DFT results

crystal; system; method; remark; result
CHCOH(a) → CHCO(a) + H(a) on RuAl(110)-Al/Ru; -; r²SCAN+rVV10//rev-vdW-DF2; "not checked against measurements; the slab's lower magnetic state isn't used"; energy of reaction with all species adsorbed separately -0.50 eV
the reaction HCHO* → CH2* + O* on Ir(111) precovered with 7.8 CO per nm²; 1.03 nm² cell; r²SCAN+rVV10//rev-vdW-DF2; "not checked against measurements; the layer rearranges into a higher form than its reference, and a lower one may exist"; energy of reaction with all species adsorbed separately 0.03 eV
amorphous Y2Si2O7; reaction Y-O + NH3 → Y-NH2 + H-O of one molecule with one Y-O bond, at one 2.3 Å bond picked as typical, with the attacked Y bonded to 7 O, and the leaving O to 4 Y at angles of 98°, 105° and 125° to the bond; PBE0-D3(BJ) on r²SCAN+rVV10 geometries; "the same calculation in r2SCAN+rVV10 missed its lab check on reaction energies; a learned potential made the glass; other bonds change too; the search is unsure in glasses with a metal; the attacked bond doesn't fully break"; energy of reaction from the separated gas molecule and glass, negative when energetically favored 0.84 eV
reaction Rh(C2H4)2(Cp)* → Rh(C2H4)2* + (Cp)* on Rh(100); -; rev-vdW-DF2; "this method puts whole depositions too far uphill; an adsorbate's ring lies on the surface, and has nearly left its metal"; energy of reaction with all species adsorbed separately -1.25 eV
reaction MoHCp2* → MoCp2* + H* on Si-terminated hexagonal MoSi2(10-11); -; r²SCAN+rVV10//rev-vdW-DF2; "this method puts whole depositions too far uphill; the surface itself rearranges"; energy of reaction with all species adsorbed separately -0.81 eV
a-SiO2 with a surface Si-CH3 concentration of 4.1 × 10¹⁴ cm⁻²; etch step (*O)2Si(CH3)2 + HF(g) + NH3(g) → (*O)SiF(CH3)2 + *OH + NH3(g) (HF breaking the Si-O back bond, with NH3 as the proton's relay), Si center, neighbors before reaction O (1.64 Å), O (1.65 Å), C (1.84 Å) and C (1.85 Å), scission of the 1.64 Å bond, 1.45 nm² cell; RPBE//r²SCAN+rVV10; "not checked against measurements; may include the release of crowding strain; one patch of a glass that a learned potential made; one site of one small amorphous model"; "ΔE_rxn with reactants and products at infinite separation -0.47 eV; reaction energy from separated reactants to adsorbed products -0.63 eV"
vitreous Hf2Si2O5N2; reaction Si-N + HCl → Si-Cl + H-N of one molecule with one Si-N bond, arithmetic mean across 3 typical bonds; PBE0-D3(BJ) on r²SCAN+rVV10 geometries; "the same calculation in r2SCAN+rVV10 missed its lab check on reaction energies; a learned potential made the glass; the search is unsure in glasses with a metal; many such bonds gave no path; at some sites the attacked bond doesn't fully break"; energy of reaction from the separated gas molecule and glass, negative when energetically favored 0.69 eV
formation of SiH3* and HI* from SiH4* and I* on the silicon-terminated HfSi(210) surface (indexed with b < c < a); -; rev-vdW-DF2; not checked against measurements; energy of reaction with all species adsorbed separately 1.27 eV